We ran PBEsol+D3(BJ) on ZnIn2SnN4 (space group I-4, tetragonal) (+2.25% shear strain between [100] and [001]) and found that its strain energy per atom is 1.960 meV/atom and its shear stress is 1.876 GPa.
When InS (space group R3m, rhombohedral) (-3.6% biaxial strain in the (0001) plane) is calculated with r2SCAN+D4, the strain energy per atom is 23.97 meV/atom and the mean in-plane stress σ_∥ (positive = tensile) is -4.146 GPa.